Computed values

Ru(0001) surface with a 1/4 ML p(2×2) oxygen adlayer in hcp hollow sites, C atom (in C8H13Pt; bonded to 3 H and C) of the adsorbed product of the step Pt(MeCp)Me3 → Pt(MeCp)Me2* + Me*, areal coverage of 0.99 per square nanometer by r2SCAN ΔSCF on r2SCAN+rVV10 geometries (remark: not checked against measurements; the product may have lower forms) → initial-state part of the C 1s shift (relative to C bonded to 3 H and C in gaseous Pt(MeCp)Me3, after adding the adsorbate-free surface's work function) 1.48 eV